Computed values

WC predicts that Ti2TaNbRu4 (space group P4/mmm) (remark: doubtful: it includes the strain energy of another functional's geometry) has a formation energy per atom of -0.5 eV atom⁻¹.
PET-OMat-S (machine-learned potential) predicts that Ga7AlP8 (space group P-4m2) has a formation energy per atom of -0.4 eV atom⁻¹.
PBE gives SrGeTeS6 (space group P312) a formation energy per atom of -0.3 eV atom⁻¹.
rev-vdW-DF2 gives MgO (space group P4/mmm) a formation energy per atom of -2.5 eV atom⁻¹. When MgO (phase not stated) is measured, the formation enthalpy is -601.7 kJ/mol, or -3.1181 eV/atom (298 K, macrocrystalline).
r2SCAN+rVV10 gives CsMnI3 (space group P6_3/mmc) (remark: doubtful: it includes the strain energy of another functional's geometry) a formation energy per atom of -1.5 eV atom⁻¹.
LDA gives MgSnGe2O4 (space group I4mm) (remark: doubtful: it includes the strain energy of another functional's geometry) a formation energy per atom of -1.7 eV atom⁻¹.
LAK predicts that jacutingaite (Pt2HgSe3) (remark: doubtful: it includes the strain energy of another functional's geometry) has a formation energy per atom of -0.4 eV atom⁻¹.
r²SCAN predicts that InGaNAs (space group R3m) has a formation energy per atom of -0.2 eV atom⁻¹.
PBE predicts that Zn3HgTe4 (space group P63mc) (remark: doubtful: it includes the strain energy of another functional's geometry) has a formation energy per atom of -0.4 eV atom⁻¹.
PBEsol gives Fe15Co (space group Pm-3m) a formation energy per atom of 0.0 eV atom⁻¹.
rVV10 predicts that AlB3Sb4 (space group C2/m) has a formation energy per atom of 0.3 eV atom⁻¹.
PET-OMAD-S (machine-learned potential) gives ZrTi3Si4 (space group Pmmm) a formation energy per atom of -0.6 eV atom⁻¹.